{"formula": "rhombohedral Mg2Zn3Al", "sg": "#166", "case": "Li substituting for Zn (LiZn), substituted fraction x = 1/12", "xc": "r²SCAN", "lattice constant a [Å]": 5.209, "lattice constant c [Å]": 12.75, "mean distance from the doped site to its 6 nearest neighbours [Å]": 2.597, "change in volume per atom [%]": -0.038}